First-principles data

When KHg4Bi2As [P4/mmm] is calculated with HSE06 (remark: doubtful: it includes the strain energy of another functional's geometry), the mixing energy relative to KHg₄Bi₃ and KHg₄As₃ in the P4/mmm structure is 35.84 meV per atom.